First-principles data

Task: estimate the DFT (LDA) result for t-phase ZrO2 (P42/nmc) with 6.25% Y (cation-site basis) and 1.56% compensating O vacancies (O-site basis) (clamped to the polar phase's (001) plane at -2% biaxial strain, in its own lowest orientation, one quasi-random Zr30Y2O63 cell) (remark: the same calculation in r2SCAN+rVV10 missed its lab check).
Answer: mean strain-clamped static permittivity, electronic plus ionic 32.4, out-of-plane static permittivity at fixed strain, fourfold axis in plane 37.7, smallest eigenvalue of the static ε_r tensor at zero strain change 22.9, intermediate principal static κ at fixed strain 35.6 and highest principal static k value at fixed strain 38.7

Q: What does DFT-r2SCAN give for monoclinic P21/c Hf0.5Zr0.5O2 with 6.25% cation-site Dy doping and 1.56% of O sites vacant for charge compensation (stress-free, one quasi-random Hf15Zr15Dy2O63 cell)?
A: The mean strain-clamped static permittivity, electronic plus ionic is 18.5, the smallest eigenvalue of the static ε_r tensor at zero strain change is 15.8, the intermediate principal static κ at fixed strain is 19.1 and the highest principal static k value at fixed strain is 20.7.